DFT results

[r2SCAN on r2SCAN+rVV10 geometries] bare monoclinic ZrO2(-111), surface Zr atom (bonded to 6 O, and to O of the adsorbate; 1.3 Å below the adsorbate-free surface's top heavy atom; one of 2 alike) beside reacted acetylacetone (enol) (split into C5H7O2 (on Zr) and H (on O)), coverage 0.75 per nm² (remark: other products may be lower): Bader charge on Zr in the ground state = 2.67 e, Bader charge of Zr with the core hole (hole charge included) = 2.71 e, initial-state Zr 3d5/2 CLS range over like atoms (max − min) = 0.08 eV